First-principles data

When a Seᵢ× center in Ag₂SnSe₃ (Cm) (36-atom supercell) is calculated with PBE0-1/3, the calculated largest eigenvalue gap in the neighborhood of the Fermi level is 2.272 eV and the calculated energy gap between occupied and unoccupied states is 2.272 eV. Measurements on undoped Ag2SnSe3 (phase not stated) find a band gap of 0.81 eV (293 K, photoelectric measurements). We ran r²SCAN+rVV10 on a Sn_Zn center in stannite Cu₂ZnGeSe₄ (1 of 4 replaced) and found that its calculated energy gap between occupied and unoccupied states is 0.000 eV.